Calculated properties

## InGaZnO₄ in the amorphous state, O atom (bonded to 1 In, 1 Ga and 1 Zn; 2.63 Å from the defect) at interstitial H (charge -1; as H on metal; nearest metals Ga at 1.8 Å, In at 2.0 Å, Zn at 2.3 Å, Ga at 2.9 Å and In at 3.2 Å)
r²SCAN results
remark: such values missed their lab check; a learned potential made the glass; usually not the lowest form at this charge; includes a lasting rearrangement of the glass
¹⁷O quadrupolar coupling constant C_Q: 5.33 MHz
ηQ: 0.35

## electron-impact ion-pair formation from gas-phase Al(O₂CH)₂ yielding Al(O₂CH)⁺ and O₂CH⁻
PBE0-D3(BJ)//ωB97X-D3(BJ) results
remark: not checked against measurements
thermochemical threshold Eth(0 K): 8.68 eV

## Si₂H₆* dissociation to SiH₃SiH₂* + H* on O/Ru(0001) with 11.8 O atoms/nm², surface cell area 1.02 nm²
rev-vdW-DF2 results
remark: not checked against measurements; it may split as it lands
ΔE_rxn (species adsorbed separately): -0.67 eV

## zinc-blende InAs [F-43m], Hf on In's site, charge +1, no free-carrier scattering, 1e20 defects/cm³
PBEsol (partly with r2SCAN force constants) + T-matrix and Boltzmann transport results
remark: the same calculation in r2SCAN missed its lab check on dopants that give free carriers; the defect's scattering is probably a little low; the host's gap nearly or wholly closes in this functional
average inverse phonon lifetime due to defects at 0.5 THz: 0.23 ns⁻¹
average inverse phonon lifetime due to defects at 1 THz: 11 ns⁻¹
average inverse phonon lifetime due to defects at 1.5 THz: 45 ns⁻¹
average inverse phonon lifetime due to defects at 2 THz: 21 ns⁻¹